First-principles data

ScNbMnFe (P4<sub>2</sub>/mmc, no. 131), (001)-plane biaxial strain: +1.5%
functional: DFT (PBEsol)
DOS near E<sub>F</sub> (about ±0.2 eV): 0.956 states/eV per atom
degree of spin polarisation around E<sub>F</sub>: -44.87 %
largest single-site spin moment (m<sub>max</sub>): 0.447 μ_B
E<sub>strain</sub>: 6.763 meV per atom
direction-averaged in-plane stress σ<sub>ip</sub> (positive for tension): 4.996 GPa

ScHf<sub>2</sub>In<sub>3</sub> (Cmmm, no. 65)
functional: MGGAC
DOS near E<sub>F</sub> (about ±0.2 eV): 0.716 states/eV per atom

Pb<sub>2</sub>CSn (Ama2, no. 40), (001)-plane biaxial strain: +1.5%
functional: r2SCAN meta-GGA
DOS near E<sub>F</sub> (about ±0.2 eV): 0.304 states/eV per atom
E<sub>strain</sub>: 3.154 meV per atom
direction-averaged in-plane stress σ<sub>ip</sub> (positive for tension): 1.329 GPa

Hf<sub>3</sub>TaP<sub>4</sub> (P3m1, no. 156)
functional: DFT (PBEsol)
DOS near E<sub>F</sub> (about ±0.2 eV): 0.320 states/eV per atom

ThCuPO (P4/nmm, no. 129)
functional: DFT (PBEsol)
DOS near E<sub>F</sub> (about ±0.2 eV): 0.058 states/eV per atom

PrCuAl<sub>3</sub> (I4mm, no. 107), with the lattice vectors of PrAgAl<sub>3</sub>
functional: DFT (PBEsol)
DOS near E<sub>F</sub> (about ±0.2 eV): 1.830 states/eV per atom
degree of spin polarisation around E<sub>F</sub>: 80.37 %
largest single-site spin moment (m<sub>max</sub>): 2.100 μ_B

MnFeGe (Pmmn, no. 59), (001)-plane biaxial strain: +0.8%
functional: DFT (PBEsol)
DOS near E<sub>F</sub> (about ±0.2 eV): 0.598 states/eV per atom
degree of spin polarisation around E<sub>F</sub>: -43.67 %
largest single-site spin moment (m<sub>max</sub>): 2.745 μ_B
magnetocrystalline anisotropy energy E<sub>MCA</sub> (positive favors an easy axis): -0.065 meV per atom
magnetocrystalline anisotropy energy density (positive for an easy axis): -0.821 MJ/m³
element-resolved orbital moment for the most magnetic element: 0.028 μ_B

ZrPd<sub>5</sub>Ga (P4/mmm, no. 123), under uniaxial strain of -1% in the [001] direction
functional: DFT-LDA
DOS near E<sub>F</sub> (about ±0.2 eV): 0.171 states/eV per atom